Simulation summary

Crystal & Space group & Case & Theory & Energy relative to the Cm order with 37% unlike pairs [meV/atom] \\
\hline
ordered In$_{0.6}$Ga$_{0.2}$Al$_{0.2}$Sb & #1 & ordered P1 structure with 40% unlike-atom pairs & PET-OMat-S (machine-learned potential) & 0.219 \\